Calculated properties

## wurtzite GaN (P63mc), Os on Ga's site, charge +2, spin 1/2, about Cs symmetry, nucleus: Ga with 4 N at 1.92 to 2.01 Å, 3.19 Å from the atom with the most spin
hybrid DFT (HSE06) results
remark: the isotropic part lacks core polarization
⁶⁹Ga A-tensor eigenvalue of least magnitude: -6.94 MHz
gallium-69 hyperfine parameter along the principal axis of second-strongest coupling: -7.60 MHz
largest-magnitude principal value of the ⁶⁹Ga hyperfine tensor: -8.53 MHz